Fe4GaAl5 (Pmmm) / r²SCAN / magnetic moment 0.0 μB/atom
ordered Hf$_{0.5}$Ti$_{0.5}$S$_3$ (Pm) / r2SCAN+rVV10 / magnetic moment 0.0 μB/atom
Ca$_2$HgN (Cmcm) / r2SCAN+rVV10 / magnetic moment 0.0 μB/atom
orthorhombic AgCuBa2As2 (Pmma, No. 51) / r2SCAN+rVV10 / magnetic moment 0.0 μB/atom
LiGaSiO4 (Imma) / r²SCAN / magnetic moment 0.0 μB/atom
Nb$_2$O$_5$ (C2) / HSE / magnetic moment 0.0 μB/atom
W2Re3 (P42/mnm) / r²SCAN / magnetic moment 0.0 μB/atom
Li$_6$WN$_4$ (P4$_2$/nmc) / r²SCAN / magnetic moment 0.0 μB/atom
GeMoO$_4$ (P2$_1$2$_1$2) / r2SCAN+U / magnetic moment 0.0 μB/atom
infinite-layer SrFeO$_2$ / r2SCAN+U / magnetic moment 0.0 μB/atom
Hf$_6$Ti$_3$C$_2$N$_6$ (P-31m) / r²SCAN / magnetic moment 0.0 μB/atom
TlGe$_{23}$Si$_{11}$O$_{68}$(AsO$_4$) (P1) / r²SCAN / magnetic moment 0.0 μB/atom
Ca$_3$Ag$_4$ZnAs$_4$S$_{12}$ (R3) / r²SCAN / magnetic moment 0.0 μB/atom
BaSrLaAlS$_5$ (Ima2) / HSE / magnetic moment 0.0 μB/atom
Ca$_3$Y$_4$S$_8$ (C2/m) / r²SCAN / magnetic moment 0.0 μB/atom
Li$_6$TlSn$_8$Br$_{24}$ (C2) / HSEsol / magnetic moment 0.0 μB/atom
WRu2Os (Ama2) / r²SCAN / magnetic moment 0.0 μB/atom
Co$_3$Ni$_3$Pt$_8$ (C2/m) / r²SCAN (remark: the magnetic order is undecided) / magnetic moment 0.8 μB/atom
PdF$_2$ (Pa-3) / HSE / magnetic moment 0.0 μB/atom
SrIr$_2$As$_2$ (P3$_2$21) / r2SCANh / magnetic moment 0.0 μB/atom
Ba$_{24}$Zr$_3$RuO$_{31}$S (P4mm) / r²SCAN (remark: the magnetic order is undecided) / magnetic moment 0.0 μB/atom
Ti7In2Ga2B8 (Pmn21) / r²SCAN / magnetic moment 0.0 μB/atom
ordered Ga$_{0.5}$Al$_{0.5}$Te (C2/c) / r²SCAN / magnetic moment 0.0 μB/atom
ZrTa$_3$C$_3$As$_2$ (P2/m) / r²SCAN / magnetic moment 0.0 μB/atom
MgNiPt$_4$Zn$_4$ (P2$_1$/m) / r²SCAN / magnetic moment 0.0 μB/atom
ScHfZrCo$_3$Si$_3$ (Pna2$_1$) / r²SCAN / magnetic moment 0.0 μB/atom
Cu$_2$NiMn$_3$O$_8$ (Cm) / r2SCAN+U (remark: the magnetic order is undecided) / magnetic moment 0.6 μB/atom [experiment: CuNi0.5Mn1.5O4 (alloy, spinel): saturation moment per atom = 0.45 μB (4.2 K)]
La$_4$Pd$_3$O$_{10}$ (C2/m) / r²SCAN / magnetic moment 0.1 μB/atom
Sc2CoSi2 (C2/m) / r²SCAN (remark: the magnetic order is undecided) / magnetic moment 0.0 μB/atom
half-Heusler ScRhTe / r2SCANh / magnetic moment 0.0 μB/atom
Na$_4$FeS$_4$ (P-42$_1$c) / r2SCAN+rVV10 (remark: the magnetic order is undecided) / magnetic moment 0.4 μB/atom
Y4TeS5 (C2) / r2SCAN+rVV10 / magnetic moment 0.0 μB/atom